First-principles data

At the r2SCAN level, Ba4In6O13 (Iba2) shows a powder d of 2.11 pm/V, a largest d with pump and harmonic polarised alike of 3.35 pm/V and a Miller ratio of 0.057 pm/V.